Formula	Case	Functional	Remark	C_Q(⁷¹Ga) [MHz]	Asymmetry ηQ of the quadrupole coupling tensor
amorphous InGaZnO4 (cooled at 270 K/ps)	Ga atom (bonded to 5 O; 3.06 Å from the defect) at an O vacancy with one H 2.7 Å away (charge -1; as H on metal; the missing O was bonded to 1 In, 1 Ga and 1 Zn; the metals nearest to the vacant site are In at 1.3 Å, Ga at 1.6 Å, Zn at 2.7 Å, In at 3.1 Å and Ga at 3.4 Å)	r2SCAN	such values missed their lab check; a learned potential made the glass; metals trap two of the electrons, and in HSE06 such forms are almost never as stable as charge +1	-14.2	0.57
non-crystalline In–Ga–Zn oxide with [In]:[Ga]:[Zn] = 2:3:1	Ga atom (with a share of the trapped electrons; neighbours O at 1.88, 1.89, 2.12 and 2.14 Å; nearest metal In at 2.71 Å; 1.95 Å from the defect) at an O vacancy (charge 0; the missing O was bonded to 2 In and 2 Ga; nearest metals In at 1.9 Å, Ga at 1.9 Å, Ga at 2.4 Å, In at 2.4 Å and In at 3.6 Å)	HSE06 on r²SCAN geometries	such values missed their lab check; a learned potential made the glass	-19.7	0.69